First-principles data

Calculations on RhRbF$_{4}$ (C2/c) with r2SCAN yield a DOS effective mass m$_{d}$* of the conduction band of 5.8 m_0, an effective density of states in the conduction band at 300 K of 3.5e+20 cm⁻³, a gap to the next-higher conduction band of 0.83 eV, a hole effective mass m$_{h}$* of 6.8 m_0, a density-of-states mass m$_{d}$* for holes of 16 m_0 and an effective density of states for holes at T = 300 K of 1.6e+21 cm⁻³.

With r²SCAN+rVV10, we obtain for BaGaAlSe4 (P4/nbm) a DOS effective mass m$_{d}$* of the conduction band of 0.35 m_0, an effective density of states in the conduction band at 300 K of 5.1e+18 cm⁻³, a gap to the next-higher conduction band of 1.75 eV, a hole effective mass m$_{h}$* of 1.1 m_0, a density-of-states mass m$_{d}$* for holes of 2.9 m_0 and an effective density of states for holes at T = 300 K of 1.3e+20 cm⁻³.

With r2SCAN, we obtain for Ag$_{3}$Na$_{2}$KP$_{2}$ (R$\bar{3}$m) a DOS effective mass m$_{d}$* of the conduction band of 1.3 m_0, an effective density of states in the conduction band at 300 K of 3.8e+19 cm⁻³, a gap to the next-higher conduction band of 0.86 eV, a hole effective mass m$_{h}$* of 0.52 m_0, a density-of-states mass m$_{d}$* for holes of 0.86 m_0 and an effective density of states for holes at T = 300 K of 2e+19 cm⁻³.

With r2SCAN, we obtain for AgAlSe$_{2}$O$_{8}$ (C2/m) a DOS effective mass m$_{d}$* of the conduction band of 0.47 m_0, an effective density of states in the conduction band at 300 K of 8.2e+18 cm⁻³, a gap to the next-higher conduction band of 1.47 eV, a hole effective mass m$_{h}$* of 6.6 m_0, a density-of-states mass m$_{d}$* for holes of 12 m_0 and an effective density of states for holes at T = 300 K of 1.1e+21 cm⁻³.

Calculations on BiMgSrI (R$\bar{3}$m) with r²SCAN+rVV10 yield a DOS effective mass m$_{d}$* of the conduction band of 1.3 m_0, an effective density of states in the conduction band at 300 K of 3.7e+19 cm⁻³, a gap to the next-higher conduction band of 0.40 eV, a hole effective mass m$_{h}$* of 0.91 m_0, a density-of-states mass m$_{d}$* for holes of 2.0 m_0 and an effective density of states for holes at T = 300 K of 7.3e+19 cm⁻³.

Calculations on C$_{6}$H$_{8}$BaO$_{10}$S$_{2}$ (P$\bar{1}$) with r²SCAN+rVV10 yield a DOS effective mass m$_{d}$* of the conduction band of 10 m_0, an effective density of states in the conduction band at 300 K of 8.2e+20 cm⁻³, a gap to the next-higher conduction band of 0.29 eV, a hole effective mass m$_{h}$* of 13 m_0, a density-of-states mass m$_{d}$* for holes of 9.6 m_0 and an effective density of states for holes at T = 300 K of 7.5e+20 cm⁻³.

With r2SCAN, we obtain for SnNaKF$_{6}$ (P312) a DOS effective mass m$_{d}$* of the conduction band of 0.74 m_0, an effective density of states in the conduction band at 300 K of 1.6e+19 cm⁻³, a gap to the next-higher conduction band of 4.11 eV, a density-of-states mass m$_{d}$* for holes of 36 m_0, an effective density of states for holes at T = 300 K of 5.5e+21 cm⁻³ and an energy separation between the two highest valence bands of 0.00 eV.

Calculations on Ba3Lu2WO9 (P-3m1) with r2SCAN yield a DOS effective mass m$_{d}$* of the conduction band of 2.0 m_0, an effective density of states in the conduction band at 300 K of 7.1e+19 cm⁻³, a gap to the next-higher conduction band of 0.09 eV, a hole effective mass m$_{h}$* of 1.6 m_0, a density-of-states mass m$_{d}$* for holes of 2.6 m_0 and an effective density of states for holes at T = 300 K of 1.1e+20 cm⁻³.

Calculations on Bi2(AsO5)(OH) (Cm) with r2SCAN yield a DOS effective mass m$_{d}$* of the conduction band of 0.37 m_0, an effective density of states in the conduction band at 300 K of 5.6e+18 cm⁻³, a gap to the next-higher conduction band of 2.16 eV, a hole effective mass m$_{h}$* of 1.1 m_0, a density-of-states mass m$_{d}$* for holes of 1.3 m_0 and an effective density of states for holes at T = 300 K of 3.8e+19 cm⁻³.

Calculations on MgP$_{6}$N$_{12}$H$_{4}$ (Cmce) with r2SCAN yield a DOS effective mass m$_{d}$* of the conduction band of 0.67 m_0, an effective density of states in the conduction band at 300 K of 1.4e+19 cm⁻³, a gap to the next-higher conduction band of 0.13 eV, a hole effective mass m$_{h}$* of 2.2 m_0, a density-of-states mass m$_{d}$* for holes of 3.9 m_0 and an effective density of states for holes at T = 300 K of 2e+20 cm⁻³.

Calculations on Ca4MgS5 (Immm) with r2SCAN yield a DOS effective mass m$_{d}$* of the conduction band of 1.1 m_0, an effective density of states in the conduction band at 300 K of 3e+19 cm⁻³, a gap to the next-higher conduction band of 0.03 eV, a hole effective mass m$_{h}$* of 0.93 m_0, a density-of-states mass m$_{d}$* for holes of 1.2 m_0 and an effective density of states for holes at T = 300 K of 3.4e+19 cm⁻³.

With r²SCAN+rVV10, we obtain for Ca$_{3}$Sr$_{2}$As$_{4}$ (P2$_{1}$/c) a DOS effective mass m$_{d}$* of the conduction band of 4.6 m_0, an effective density of states in the conduction band at 300 K of 2.5e+20 cm⁻³, a gap to the next-higher conduction band of 0.00 eV, a hole effective mass m$_{h}$* of 0.85 m_0, a density-of-states mass m$_{d}$* for holes of 1.5 m_0 and an effective density of states for holes at T = 300 K of 4.6e+19 cm⁻³.

Calculations on delta-ZnAu2(CN)4 (C2/c) with r2SCAN yield a DOS effective mass m$_{d}$* of the conduction band of 3.7 m_0, an effective density of states in the conduction band at 300 K of 1.8e+20 cm⁻³, a gap to the next-higher conduction band of 0.00 eV, a hole effective mass m$_{h}$* of 1.4 m_0, a density-of-states mass m$_{d}$* for holes of 3.7 m_0 and an effective density of states for holes at T = 300 K of 1.8e+20 cm⁻³.

In experiments on ZnTe (phase not stated), the hole mass is 0.6 m_e (weighted average). With r²SCAN+rVV10, we obtain for ZnTe (R$\bar{3}$m) a DOS effective mass m$_{d}$* of the conduction band of 0.70 m_0, an effective density of states in the conduction band at 300 K of 1.5e+19 cm⁻³, a gap to the next-higher conduction band of 1.06 eV, a hole effective mass m$_{h}$* of 0.53 m_0, a density-of-states mass m$_{d}$* for holes of 1.2 m_0 and an effective density of states for holes at T = 300 K of 3.1e+19 cm⁻³.

Calculations on Ce(SO4)(OH) (P21/c) with r²SCAN+U yield a DOS effective mass m$_{d}$* of the conduction band of 31 m_0, an effective density of states in the conduction band at 300 K of 4.2e+21 cm⁻³, an energy separation to the next conduction band of the same spin of 0.00 eV, a separation between the spin-up and spin-down conduction band minima of 0.75 eV, a density-of-states mass m$_{d}$* for holes of 34 m_0 and an effective density of states for holes at T = 300 K of 5.1e+21 cm⁻³.

With r2SCAN, we obtain for NbGa$_{5}$La$_{3}$O$_{14}$ (C2) a DOS effective mass m$_{d}$* of the conduction band of 0.49 m_0, an effective density of states in the conduction band at 300 K of 8.6e+18 cm⁻³, an energy separation to the next conduction band of the same spin of 0.58 eV, a separation between the spin-up and spin-down conduction band minima of 0.13 eV, a hole effective mass m$_{h}$* of 20 m_0 and a density-of-states mass m$_{d}$* for holes of 11 m_0.

Calculations on VMnMgF$_{6}$ (P4$_{2}$nm) with r²SCAN+U yield a DOS effective mass m$_{d}$* of the conduction band of 0.35 m_0, an effective density of states in the conduction band at 300 K of 5.2e+18 cm⁻³, an energy separation to the next conduction band of the same spin of 1.53 eV, a separation between the spin-up and spin-down conduction band minima of 0.22 eV, a density-of-states mass m$_{d}$* for holes of 13 m_0 and an effective density of states for holes at T = 300 K of 1.2e+21 cm⁻³.

With r2SCAN, we obtain for AmAlSrO$_{4}$ (I4mm) a DOS effective mass m$_{d}$* of the conduction band of 15 m_0, an effective density of states in the conduction band at 300 K of 1.5e+21 cm⁻³, an energy separation to the next conduction band of the same spin of 2.45 eV, a hole effective mass m$_{h}$* of 4.6 m_0, a density-of-states mass m$_{d}$* for holes of 5.0 m_0 and an effective density of states for holes at T = 300 K of 2.8e+20 cm⁻³.

With r²SCAN+U, we obtain for FeMnBiSrO$_{6}$ (R3) a DOS effective mass m$_{d}$* of the conduction band of 1.0 m_0, an effective density of states in the conduction band at 300 K of 2.7e+19 cm⁻³, an energy separation to the next conduction band of the same spin of 1.42 eV, a separation between the spin-up and spin-down conduction band minima of 0.41 eV, a hole effective mass m$_{h}$* of 1.4 m_0 and a density-of-states mass m$_{d}$* for holes of 3.1 m_0.

With r2SCAN, we obtain for PuScRb$_{2}$O$_{6}$ (Fm$\bar{3}$m) a DOS effective mass m$_{d}$* of the conduction band of 17 m_0, an effective density of states in the conduction band at 300 K of 1.7e+21 cm⁻³, an energy separation to the next conduction band of the same spin of 0.00 eV, a hole effective mass m$_{h}$* of 7.1 m_0, a density-of-states mass m$_{d}$* for holes of 27 m_0 and an effective density of states for holes at T = 300 K of 3.6e+21 cm⁻³.

Calculations on KDyMgBr6 (P-31c) with r²SCAN+rVV10 yield a DOS effective mass m$_{d}$* of the conduction band of 2.3 m_0, an effective density of states in the conduction band at 300 K of 8.6e+19 cm⁻³, a gap to the next-higher conduction band of 0.00 eV, a hole effective mass m$_{h}$* of 4.4 m_0, a density-of-states mass m$_{d}$* for holes of 9.5 m_0 and an effective density of states for holes at T = 300 K of 7.4e+20 cm⁻³.

Calculations on ZrCuTlSe$_{2}$S (Cmcm) with r2SCAN yield a DOS effective mass m$_{d}$* of the conduction band of 0.87 m_0, an effective density of states in the conduction band at 300 K of 2e+19 cm⁻³, a gap to the next-higher conduction band of 0.04 eV, a hole effective mass m$_{h}$* of 0.61 m_0, a density-of-states mass m$_{d}$* for holes of 1.7 m_0 and an effective density of states for holes at T = 300 K of 5.7e+19 cm⁻³.

Calculations on MgRb$_{2}$H$_{4}$ (Pnma) with r2SCAN yield a DOS effective mass m$_{d}$* of the conduction band of 1.9 m_0, an effective density of states in the conduction band at 300 K of 6.7e+19 cm⁻³, a gap to the next-higher conduction band of 0.00 eV, a hole effective mass m$_{h}$* of 2.6 m_0, a density-of-states mass m$_{d}$* for holes of 4.5 m_0 and an effective density of states for holes at T = 300 K of 2.4e+20 cm⁻³.

With r²SCAN+U, we obtain for IrCrYO$_{6}$ (P$\bar{3}$1c) a DOS effective mass m$_{d}$* of the conduction band of 5.6 m_0, an effective density of states in the conduction band at 300 K of 3.4e+20 cm⁻³, an energy separation to the next conduction band of the same spin of 0.17 eV, a hole effective mass m$_{h}$* of 3.3 m_0, a density-of-states mass m$_{d}$* for holes of 4.4 m_0 and an effective density of states for holes at T = 300 K of 2.3e+20 cm⁻³.